Relaxed structures from a DFT study of Ga on Hf's site near the interface of amorphous HfO2 on amorphous InGaZn4O7

They can include metastable forms and reference structures, such as a clean host or a free molecule. Learned potentials proposed many of the starting structures, and made any amorphous part.

A periodic cell (Ga12Hf39In11O157Zn44, charge +1), relaxed in HSE06:
263
Lattice="11 0 0 0 11 0 0 0 26.5684" pbc="T T T"
O 4.399 8.555 0.12
O 10.942 7.078 0.528
O 2.937 6.438 0.656
In 1.487 2.478 0.831
O 6.769 8.929 0.928
O 9.725 9.466 0.854
Zn 0.167 10.758 1.05
Zn 7.352 7.068 1.109
O 6.171 5.517 1.303
Zn 5.908 1.748 1.432
Zn 2.874 8.339 1.446
O 1.881 9.941 1.448
O 1.275 4.434 1.451
O 5.159 10.938 1.499
In 7.994 10.466 1.567
O 10.877 1.557 2.002
Zn 4.436 6.015 1.981
Zn 3.322 0.042 2.167
O 7.84 1.403 2.244
Zn 10.176 7.893 2.174
O 2.632 1.851 2.461
Zn 5.541 9.123 2.523
O 5.401 3.205 2.56
Ga 9.311 2.342 2.745
O 8.892 4.101 2.687
Zn 6.915 4.344 2.702
O 8.438 7.227 2.778
O 4.224 7.793 2.88
Zn 1.482 5.16 3.189
O 3.461 5.405 3.603
O 0.126 6.499 3.65
O 7.044 9.95 3.575
Zn 0.992 1.845 3.711
In 3.745 3.203 3.72
O 10.266 9.163 3.903
O 3.973 10.593 4.027
In 9.042 5.695 4.12
Zn 5.773 0.206 4.42
O 1.735 3.523 4.42
Zn 8.227 8.685 4.44
O 9.971 1.88 4.485
O 7.083 4.89 4.613
Ga 3.597 7.03 4.623
O 2.187 8.364 4.585
Zn 10.158 10.941 4.7
Ga 0.406 7.946 4.768
O 5.03 2.092 5.03
O 1.263 0.308 5.109
Ga 2.726 10.037 5.187
Zn 6.376 3.383 5.51
O 8.28 7.195 5.67
O 5.037 7.407 5.708
Zn 1.058 4.69 5.89
O 10.051 4.972 5.857
Zn 9.576 3.07 6.084
Zn 6.517 6.171 6.062
O 8.893 10.419 6.068
O 2.389 6.105 6.218
O 5.993 10.865 6.414
O 0.09 7.954 6.576
Ga 1.176 1.357 6.663
O 7.777 2.438 6.715
Zn 4.659 1.352 6.759
Zn 5.309 8.975 6.825
Ga 7.694 0.528 6.902
O 0.474 3.014 6.927
O 5.364 4.549 6.9
O 3.266 9.507 6.909
In 9.464 6.583 7.318
Zn 10.177 9.598 7.339
O 2.85 1.135 7.393
Zn 3.714 5.366 7.478
Zn 2 7.717 7.548
O 0.084 0.332 7.738
O 7.635 5.567 8.017
In 6.564 3.729 8.45
O 6.269 8.373 8.438
O 5.214 2.094 8.496
Ga 2.666 10.495 8.499
O 7.745 0.292 8.707
Zn 0.63 3.933 8.716
O 9.361 8.441 8.72
O 10.669 5.619 8.751
O 3.475 6.929 8.787
O 2.593 4.211 8.935
O 1.446 9.144 8.872
Zn 3.311 2.42 9.221
Zn 5.787 0.55 9.462
Ga 0.253 0.962 9.472
In 6.757 6.537 9.625
O 4.211 10.289 9.624
Zn 4.566 8.341 9.664
O 2.066 0.85 9.821
O 10.691 2.64 9.828
In 7.694 9.398 9.81
O 5.348 5.002 10.086
In 10.867 8.996 10.249
Zn 8.286 1.417 10.413
O 7.341 3.187 10.42
In 3.288 5.605 10.444
Ga 10.281 5.989 10.481
O 10.124 10.961 10.471
O 8.439 6.174 10.908
O 6.227 8.083 10.946
O 6.875 0.098 10.995
O 4.027 2.234 11.089
O 0.512 7.21 11.071
Zn 5.539 3.461 11.41
O 9 8.884 11.449
In 3.44 0.096 11.514
Zn 8.442 4.322 11.606
O 3.745 7.37 11.622
O 10.455 4.627 11.739
Zn 10.738 2.671 11.779
O 1.754 9.957 11.962
Zn 2.017 8.075 12.116
O 2.376 4.797 12.187
O 9.042 1.747 12.302
Zn 9.318 10.619 12.327
Zn 2.694 2.782 12.439
Zn 8.271 7.494 12.561
Ga 5.196 8.072 12.579
O 4.848 9.883 12.733
Zn 6.384 0.096 12.843
O 0.987 1.934 13.038
Zn 0.586 5.527 13.087
O 5.097 4.152 13.259
O 3.685 1.04 13.459
O 6.543 7.213 13.533
O 8.172 4.283 13.567
Zn 1.251 10.931 13.637
O 6.492 1.863 13.773
Ga 8.236 2.452 13.835
O 1.374 7.249 13.767
O 7.834 10.267 13.758
Zn 3.411 5.035 13.867
Zn 6.493 5.25 13.944
O 10.487 10.102 13.893
O 9.476 6.8 13.983
Zn 10.687 8.231 14.379
O 2.839 3.197 14.483
O 4.411 8.036 14.623
Zn 4.136 10.335 14.577
Hf 4.747 2.308 14.714
O 10.902 4.388 14.674
Hf 0.959 2.696 15.031
O 2.308 9.851 14.992
O 9.437 1.826 15.137
Hf 9.005 10.752 15.2
Hf 9.22 5.341 15.351
Hf 2.522 7.762 15.4
O 2.885 5.787 15.575
Ga 6.001 7.527 15.578
O 0.809 0.843 15.749
O 7.18 6.03 15.703
O 4.827 0.666 15.979
O 4.986 3.782 16.107
O 9.038 8.778 16.11
O 8.109 3.827 16.244
O 0.646 8.197 16.201
O 7.57 0.609 16.388
O 1.727 3.337 16.829
O 5.948 8.938 16.826
O 9.741 9.812 16.895
Hf 1.477 10.328 16.947
O 5.137 6.422 17.012
Hf 3.315 4.653 17.232
O 9.835 6.004 17.173
O 2.95 8.774 17.219
Hf 8.698 2.15 17.28
Hf 6.524 4.726 17.39
Hf 5.956 10.925 17.518
Hf 10.369 7.865 17.725
O 2.129 0.752 18.102
O 10.218 0.946 18.137
O 10.18 3.45 18.123
Hf 4.444 7.851 18.226
O 7.273 2.948 18.4
Hf 0.914 2.275 18.482
O 2.953 6.251 18.457
O 4.86 4.257 18.551
O 0.44 9.492 18.632
O 7.601 5.824 18.761
O 7.557 0.285 18.855
O 8.846 8.542 18.933
O 4.856 9.818 18.879
O 5.158 1.453 19.187
O 2.318 3.793 19.196
Hf 9.384 4.969 19.269
O 0.407 6.992 19.334
Hf 9.388 10.55 19.474
O 5.614 7.383 19.846
Hf 4.191 3.174 20.1
Hf 1.836 5.627 20.179
Hf 7.175 1.918 20.321
Hf 7.655 7.653 20.297
Hf 1.115 8.776 20.423
O 0.643 1.965 20.484
O 8.589 3.607 20.486
O 2.437 10.299 20.522
Hf 4.396 10.924 20.471
O 9.006 1.102 20.716
O 10.927 4.692 20.668
O 2.735 7.533 20.766
O 8.97 6.358 20.929
O 10.866 10.306 21.024
O 5.889 3.35 21.117
O 3.37 1.599 21.167
O 3.546 4.914 21.22
O 8.342 9.481 21.222
O 6.179 0.445 21.381
Hf 10.028 2.655 21.577
Hf 4.704 7.337 21.703
Hf 1.614 0.687 21.829
O 4.722 9.406 21.846
O 10.971 7.926 22.044
O 6.718 7.947 22.167
O 1.389 5.847 22.342
Hf 10.193 5.867 22.506
O 5.78 5.826 22.628
O 7.839 2.432 22.653
Hf 6.574 9.995 22.722
Hf 9.88 9.783 22.811
O 10.844 1.122 22.9
O 1.729 3.16 22.923
O 1.644 9.666 22.947
Hf 6.556 4.003 22.973
O 10.302 3.899 23.163
Hf 2.942 4.586 23.172
O 3.591 7.208 23.384
Hf 1.566 7.651 23.432
O 8.284 5.426 23.451
O 8.292 10.812 23.529
O 4.629 3.425 23.624
O 8.866 8.179 23.736
O 2.364 0.928 23.767
Hf 7.111 7.026 24.097
O 5.744 0.533 24.195
Hf 0.548 2.403 24.485
O 10.971 6.681 24.459
O 6.071 8.84 24.494
Hf 7.765 1.431 24.639
O 10.789 9.627 24.694
Hf 4.081 1.818 24.848
Zn 9.15 4.064 24.889
O 2.459 5.613 24.866
O 7.193 3.505 24.955
Hf 1.848 10.375 24.983
O 9.556 2.035 25.074
O 5.602 6.058 25.241
O 2.155 8.359 25.247
Hf 3.907 7.092 25.485
O 2.412 2.852 25.561
Hf 9.861 8.066 25.629
O 0.002 4.052 25.706
O 3.678 10.961 25.723
O 8.191 6.994 25.898
O 0.834 0.835 26.025
Hf 5.567 10.117 26.074
O 7.3 0.305 26.284
Zn 5.919 4.346 26.265
O 5.13 2.537 26.355
Hf 1.085 5.602 26.398

A periodic cell (Ga12Hf39In11O157Zn44, net moment 1 μB), relaxed in HSE06:
263
Lattice="11 0 0 0 11 0 0 0 26.5684" pbc="T T T"
O 4.412 8.564 0.129
O 10.953 7.083 0.537
O 2.954 6.452 0.655
In 1.473 2.494 0.831
O 6.78 8.934 0.928
O 9.73 9.468 0.869
Zn 0.171 10.763 1.042
Zn 7.355 7.07 1.099
O 6.171 5.519 1.302
Zn 5.911 1.755 1.427
Zn 2.88 8.343 1.441
O 1.286 4.452 1.457
O 1.883 9.943 1.453
O 5.166 10.944 1.497
In 7.999 10.474 1.567
O 10.871 1.565 2.007
Zn 4.436 6.021 1.98
Zn 3.326 0.053 2.153
Zn 10.178 7.896 2.176
O 7.838 1.408 2.251
O 2.631 1.857 2.457
Zn 5.54 9.132 2.514
O 5.405 3.2 2.575
O 8.888 4.105 2.693
Zn 6.909 4.35 2.706
Ga 9.307 2.345 2.752
O 8.438 7.227 2.778
O 4.231 7.796 2.891
Zn 1.488 5.171 3.193
O 3.468 5.405 3.605
O 7.044 9.955 3.577
Zn 0.99 1.843 3.703
In 3.744 3.2 3.725
O 0.124 6.504 3.66
O 10.255 9.169 3.922
O 3.977 10.594 4.015
In 9.037 5.696 4.123
Zn 5.772 0.202 4.434
O 1.731 3.522 4.419
Zn 8.217 8.675 4.422
O 9.962 1.881 4.492
O 7.078 4.891 4.622
Ga 3.597 7.031 4.628
O 2.182 8.369 4.584
Zn 10.137 10.945 4.725
Ga 0.402 7.953 4.779
O 5.024 2.086 5.046
O 1.269 0.315 5.094
Ga 2.729 10.044 5.174
Zn 6.372 3.378 5.516
O 8.274 7.202 5.667
O 5.03 7.401 5.73
Zn 1.044 4.697 5.879
O 10.036 4.973 5.86
Zn 9.565 3.068 6.091
Zn 6.512 6.164 6.078
O 8.886 10.437 6.11
O 2.378 6.109 6.194
O 5.988 10.859 6.424
Ga 1.191 1.372 6.64
O 0.084 7.959 6.587
O 7.769 2.44 6.734
Zn 4.678 1.355 6.791
Ga 7.674 0.532 6.942
O 0.471 3.02 6.914
O 5.341 4.525 6.898
Zn 5.287 8.971 6.862
O 3.262 9.522 6.899
In 9.445 6.597 7.321
O 2.854 1.15 7.392
Zn 10.178 9.605 7.363
Zn 3.705 5.376 7.457
Zn 1.999 7.733 7.545
O 0.095 0.347 7.709
O 7.59 5.598 7.998
O 5.22 2.082 8.538
In 6.537 3.745 8.469
O 6.228 8.401 8.495
Ga 2.67 10.514 8.493
Zn 0.623 3.941 8.698
O 10.644 5.611 8.73
O 3.466 6.937 8.747
O 9.351 8.449 8.744
O 7.692 0.309 8.751
O 2.579 4.209 8.917
O 1.444 9.168 8.862
Zn 3.318 2.434 9.239
Ga 0.255 0.995 9.432
Zn 5.759 0.555 9.582
In 6.714 6.56 9.625
O 4.186 10.309 9.639
Zn 4.528 8.359 9.744
O 2.056 0.872 9.823
O 10.666 2.657 9.806
In 7.687 9.408 9.854
O 5.321 5.007 10.062
In 10.886 9.01 10.263
Zn 8.245 1.459 10.42
O 7.333 3.226 10.442
In 3.252 5.625 10.412
O 10.125 10.972 10.392
Ga 10.262 5.991 10.46
O 8.425 6.191 10.869
O 0.51 7.202 11.023
O 6.27 8.064 11.024
O 6.932 0.088 11.086
O 4.028 2.236 11.107
Zn 5.53 3.491 11.424
In 3.35 0.105 11.546
O 3.734 7.434 11.507
O 8.999 8.966 11.503
Zn 8.389 4.386 11.679
O 10.414 4.634 11.728
Zn 10.718 2.7 11.757
O 1.618 9.97 11.977
Zn 2.017 8.09 12.119
O 2.383 4.823 12.162
Zn 9.46 10.736 12.239
O 9.038 1.715 12.31
Zn 2.684 2.814 12.422
Zn 8.205 7.502 12.484
O 4.793 9.929 12.604
Ga 5.118 8.092 12.653
Zn 6.447 10.902 12.941
O 0.97 1.988 13.004
Zn 0.496 5.548 13.089
O 5.131 4.147 13.255
O 3.605 1.014 13.5
O 8.103 4.248 13.609
O 6.544 7.218 13.567
O 1.339 7.216 13.703
Zn 1.119 10.981 13.701
O 6.508 1.728 13.791
Zn 3.443 5.073 13.826
O 9.474 6.723 13.842
Ga 8.222 2.411 13.867
O 10.272 10.103 13.868
Zn 6.403 5.281 14.111
Zn 10.65 8.202 14.276
O 7.281 9.735 14.258
O 2.891 3.245 14.446
O 4.186 8.132 14.364
Zn 4.044 10.27 14.552
Hf 4.757 2.245 14.695
O 10.86 4.401 14.702
Hf 1.041 2.78 15.02
O 2.162 9.846 14.985
O 9.31 1.665 15.159
Hf 8.834 10.467 15.337
Hf 9.191 5.385 15.353
Hf 2.492 7.745 15.36
Ga 6.865 8.052 15.364
O 2.984 5.79 15.566
O 0.898 0.957 15.66
O 7.091 6.077 15.796
O 4.81 0.654 15.986
O 8.631 8.41 15.954
O 5.039 3.719 16.09
O 0.572 8.037 16.088
O 8.152 3.844 16.237
O 7.587 0.517 16.553
O 10.214 10.105 16.699
O 1.794 3.336 16.838
O 5.872 8.87 16.778
Hf 1.28 10.32 16.864
Hf 8.791 2.141 17.207
Hf 3.382 4.597 17.196
O 9.776 6.073 17.161
O 5.183 6.21 17.194
O 2.887 8.719 17.183
Hf 10.077 8.073 17.428
Hf 6.598 4.623 17.457
Hf 5.903 0.059 17.617
O 10.257 3.539 18.023
O 1.959 0.706 18.092
Hf 4.51 7.96 18.089
O 10.141 1.078 18.338
O 7.267 2.786 18.328
O 3.096 6.219 18.416
Hf 0.909 2.296 18.52
O 4.893 4.137 18.554
O 0.309 9.366 18.64
O 7.66 5.737 18.798
O 8.713 8.62 18.878
O 4.819 9.834 18.858
O 7.489 0.194 19.017
O 5.109 1.409 19.162
O 2.338 3.778 19.224
Hf 9.564 5.089 19.208
O 0.376 6.823 19.364
Hf 9.371 10.558 19.545
O 5.63 7.433 19.799
Hf 4.187 3.158 20.137
Hf 1.86 5.624 20.16
Hf 7.225 1.905 20.316
Hf 7.661 7.651 20.292
O 8.68 3.567 20.355
Hf 1.067 8.698 20.359
O 0.66 1.955 20.524
O 2.418 10.236 20.512
Hf 4.369 10.89 20.495
O 10.956 4.63 20.728
O 2.722 7.509 20.748
O 8.996 1.051 20.846
O 9.008 6.372 20.929
O 10.897 10.282 21.042
O 5.917 3.327 21.11
O 3.364 1.559 21.175
O 3.6 4.924 21.221
O 8.383 9.45 21.258
O 6.148 0.457 21.409
Hf 10.028 2.676 21.566
Hf 4.705 7.313 21.647
Hf 1.597 0.628 21.824
O 4.715 9.383 21.847
O 10.98 7.928 22.06
O 6.714 7.95 22.155
O 1.413 5.853 22.338
Hf 10.23 5.851 22.483
O 5.8 5.825 22.6
O 7.876 2.474 22.651
Hf 6.569 10.001 22.725
Hf 9.885 9.802 22.824
O 10.864 1.1 22.926
O 1.772 3.205 22.964
Hf 6.57 4.009 22.965
O 1.668 9.676 22.987
O 10.323 3.886 23.184
Hf 2.985 4.626 23.175
O 8.305 5.435 23.442
O 3.61 7.191 23.362
Hf 1.586 7.661 23.422
O 8.284 10.822 23.535
O 4.653 3.428 23.625
O 2.365 0.941 23.773
O 8.861 8.202 23.76
Hf 7.124 7.029 24.079
O 5.747 0.53 24.207
Hf 0.571 2.409 24.471
O 10.994 6.685 24.466
O 6.062 8.836 24.496
Hf 7.779 1.444 24.642
O 10.796 9.629 24.715
Hf 4.078 1.827 24.845
Zn 9.168 4.069 24.885
O 2.487 5.623 24.88
O 7.206 3.516 24.954
Hf 1.853 10.381 24.991
O 9.565 2.039 25.083
O 5.613 6.058 25.225
O 2.18 8.362 25.243
Hf 3.927 7.11 25.474
O 2.428 2.851 25.582
Hf 9.87 8.06 25.626
O 0.02 4.052 25.723
O 3.686 10.968 25.73
O 8.197 6.983 25.897
O 0.839 0.843 26.037
Hf 5.575 10.129 26.067
O 7.309 0.317 26.288
Zn 5.926 4.352 26.253
O 5.143 2.543 26.352
Hf 1.099 5.613 26.393

A periodic cell (Ga12Hf39In11O157Zn44, charge -1), relaxed in HSE06:
263
Lattice="11 0 0 0 11 0 0 0 26.5684" pbc="T T T"
O 4.392 8.54 0.134
O 10.937 7.067 0.547
O 2.919 6.441 0.669
In 1.47 2.482 0.787
O 6.766 8.914 0.922
O 9.714 9.457 0.878
Zn 0.159 10.749 1.03
Zn 7.345 7.05 1.104
O 6.158 5.5 1.311
Zn 5.905 1.726 1.394
O 1.271 4.428 1.438
Zn 2.858 8.327 1.447
O 1.855 9.919 1.495
O 5.149 10.918 1.495
In 7.982 10.458 1.56
O 10.868 1.556 1.987
Zn 4.426 6.018 1.975
Zn 3.312 0.038 2.14
Zn 10.166 7.893 2.176
O 7.835 1.39 2.252
O 2.626 1.851 2.423
Zn 5.531 9.114 2.506
O 5.416 3.164 2.564
Ga 9.307 2.329 2.74
O 8.882 4.088 2.698
Zn 6.905 4.33 2.706
O 8.43 7.216 2.78
O 4.226 7.781 2.902
Zn 1.492 5.149 3.17
O 3.471 5.384 3.597
O 7.034 9.939 3.574
Zn 0.993 1.834 3.674
In 3.747 3.181 3.702
O 0.129 6.474 3.661
O 10.269 9.141 3.906
O 3.963 10.6 4.01
In 9.028 5.693 4.12
Zn 5.763 0.192 4.416
O 1.736 3.502 4.407
O 9.977 1.864 4.475
Zn 8.226 8.695 4.454
O 7.068 4.889 4.619
Ga 3.594 7.008 4.638
O 2.186 8.357 4.583
Zn 10.171 10.925 4.694
Ga 0.41 7.927 4.769
O 5.03 2.074 5.028
O 1.26 0.301 5.088
Ga 2.727 10.033 5.168
Zn 6.379 3.365 5.512
O 8.273 7.199 5.673
O 5.027 7.389 5.751
Zn 1.035 4.687 5.857
O 10.027 4.966 5.852
O 8.897 10.386 6.05
Zn 9.567 3.059 6.067
Zn 6.514 6.153 6.089
O 2.379 6.093 6.159
O 5.99 10.835 6.417
Ga 1.172 1.37 6.629
O 0.094 7.947 6.579
O 7.782 2.408 6.669
Zn 4.675 1.349 6.766
Ga 7.701 0.508 6.877
O 0.468 3.022 6.907
O 5.33 4.512 6.886
Zn 5.29 8.957 6.881
O 3.268 9.513 6.889
In 9.44 6.594 7.331
O 2.846 1.145 7.353
Zn 3.69 5.367 7.439
Zn 10.188 9.605 7.363
Zn 1.965 7.734 7.533
O 0.059 0.37 7.707
O 7.562 5.627 8.003
O 5.216 2.084 8.508
In 6.506 3.777 8.486
Ga 2.675 10.534 8.464
O 6.18 8.399 8.596
O 7.765 0.276 8.675
Zn 0.618 3.922 8.702
O 10.636 5.585 8.72
O 3.408 6.928 8.718
O 9.364 8.441 8.72
O 1.429 9.211 8.828
O 2.581 4.21 8.906
Zn 3.331 2.446 9.235
Zn 5.835 0.523 9.445
Ga 0.249 0.98 9.448
O 4.208 10.328 9.576
In 6.756 6.563 9.697
Zn 4.458 8.36 9.675
O 2.069 0.895 9.798
O 10.694 2.649 9.849
In 7.758 9.405 9.871
O 5.323 5.025 10.042
In 10.937 9.028 10.298
Zn 8.332 1.471 10.385
O 7.346 3.227 10.416
In 3.249 5.628 10.4
Ga 10.318 5.99 10.465
O 10.124 10.989 10.451
O 8.488 6.136 10.876
O 0.643 7.174 10.918
O 6.968 0.127 10.971
O 4.035 2.284 11.108
O 6.501 8.013 11.19
Zn 5.564 3.52 11.436
O 3.86 7.478 11.424
In 3.431 0.156 11.487
O 9.128 8.879 11.456
Zn 8.471 4.335 11.674
O 10.507 4.623 11.73
Zn 10.773 2.666 11.823
O 1.736 9.963 11.894
Zn 2.128 8.086 12.068
O 2.437 4.835 12.177
O 9.053 1.793 12.29
Zn 9.267 10.657 12.341
Zn 2.725 2.811 12.487
Zn 8.168 7.54 12.503
O 4.888 10.022 12.517
Ga 5.178 8.196 12.657
Zn 6.405 0.145 12.818
O 1.003 1.954 13.143
Zn 0.613 5.541 13.053
O 5.173 4.288 13.213
O 3.648 1.054 13.487
Zn 1.163 10.939 13.546
O 8.174 4.274 13.613
O 1.359 7.26 13.61
O 6.491 1.889 13.746
O 7.793 10.209 13.706
Zn 3.508 5.132 13.85
O 6.506 7.392 13.77
O 10.434 10.105 13.84
Ga 8.256 2.43 13.867
O 9.427 6.753 13.867
Zn 6.49 5.324 14.1
Zn 10.658 8.205 14.184
O 4.021 8.335 14.211
O 2.954 3.287 14.465
Zn 3.999 10.353 14.538
O 10.975 4.444 14.691
Hf 4.795 2.309 14.75
Hf 1.106 2.863 15.122
O 2.078 10.075 15.089
O 9.339 1.683 15.153
Hf 2.437 7.829 15.333
Hf 8.921 10.533 15.296
Hf 9.273 5.375 15.36
O 3.05 5.929 15.541
Ga 6.848 7.84 15.627
O 7.262 6.016 15.787
O 4.825 0.699 15.986
O 0.516 7.823 15.989
O 8.54 8.552 15.955
O 5.137 3.798 16.064
O 0.781 1.339 16.294
O 8.216 3.845 16.253
O 7.613 0.482 16.537
O 10.39 10.069 16.575
O 5.857 8.917 16.759
O 1.903 3.569 16.862
Hf 1.368 10.421 17.018
Hf 8.815 2.142 17.226
O 9.756 6.108 17.187
O 5.188 6.261 17.174
O 2.877 8.723 17.151
Hf 3.48 4.827 17.268
Hf 6.6 4.681 17.435
Hf 10.094 8.125 17.366
Hf 5.918 0.028 17.614
O 10.266 3.534 18.054
Hf 4.489 7.862 18.09
O 2.163 0.701 18.296
O 7.275 2.792 18.318
O 10.12 1.012 18.362
Hf 0.978 2.289 18.379
O 4.904 4.13 18.568
O 2.983 6.291 18.56
O 0.382 9.312 18.593
O 7.66 5.793 18.818
O 4.825 9.8 18.84
O 8.745 8.612 18.884
O 7.458 0.184 19.019
O 5.115 1.401 19.17
Hf 9.57 5.117 19.212
O 2.31 3.753 19.294
O 0.317 6.781 19.432
Hf 9.322 10.568 19.577
O 5.593 7.402 19.816
Hf 4.156 3.121 20.116
Hf 1.811 5.572 20.227
Hf 7.186 1.917 20.308
Hf 7.644 7.617 20.27
O 8.651 3.57 20.366
Hf 1.022 8.647 20.378
O 0.631 1.917 20.454
Hf 4.346 10.85 20.47
O 2.398 10.171 20.551
O 10.919 4.606 20.755
O 8.948 1.054 20.863
O 2.619 7.475 20.937
O 8.969 6.351 20.963
O 10.853 10.237 21.021
O 5.878 3.314 21.121
O 3.354 1.521 21.169
O 3.578 4.903 21.271
O 8.335 9.439 21.274
O 6.123 0.427 21.396
Hf 10.045 2.666 21.51
Hf 4.689 7.265 21.669
Hf 1.572 0.627 21.774
O 4.708 9.344 21.833
O 6.702 7.905 22.15
O 10.941 7.877 22.073
O 1.365 5.768 22.4
Hf 10.184 5.823 22.518
O 5.793 5.8 22.635
O 7.808 2.432 22.677
Hf 6.574 9.959 22.681
Hf 9.891 9.768 22.839
O 10.839 1.062 22.903
O 1.716 3.115 22.892
Hf 6.53 3.97 22.982
O 1.555 9.645 22.984
O 10.288 3.833 23.182
Hf 2.926 4.532 23.196
O 3.627 7.183 23.4
Hf 1.603 7.618 23.378
O 8.289 5.395 23.482
O 8.272 10.774 23.547
O 4.621 3.38 23.625
O 2.362 0.884 23.745
O 8.861 8.154 23.758
Hf 7.104 7.003 24.086
O 5.722 0.508 24.215
Hf 0.521 2.373 24.442
O 10.996 6.668 24.485
O 6.065 8.817 24.491
Hf 7.754 1.41 24.619
Hf 4.057 1.768 24.83
O 10.742 9.643 24.758
Zn 9.132 4.029 24.893
O 2.485 5.582 24.89
O 7.169 3.478 24.979
Hf 1.814 10.348 24.962
O 9.539 2.002 25.089
O 2.156 8.337 25.218
O 5.6 6.039 25.252
O 2.39 2.841 25.507
Hf 3.906 7.079 25.484
Hf 9.858 8.035 25.628
O 10.993 4.03 25.712
O 3.652 10.927 25.732
O 8.183 6.968 25.907
O 0.833 0.826 26.029
Hf 5.555 10.1 26.053
O 7.267 0.314 26.298
Zn 5.889 4.321 26.264
O 5.069 2.527 26.36
Hf 1.069 5.598 26.374
